Computed values

| crystal | space group | system | method | result |
|---|---|---|---|---|
| IrLaSbO$_6$ | P312, trigonal | N incorporated on the O sublattice, 1 of 18 replaced | DFT (PBEsol) | density of states within about 0.4 eV of the Fermi energy 0.458 states/eV per atom; electron spin polarization in an energy window around E$_F$ -26.28 %; net spin magnetic moment per cell 1.967 μ_B; maximum local spin moment 0.462 μ_B |
| AlNi$_8$Zr$_3$ | Cm, monoclinic | neutral Ni-site vacancy (site 1 of 4), 36-atom simulation cell | r2SCAN meta-GGA | density of states within about 0.4 eV of the Fermi energy 0.732 states/eV per atom |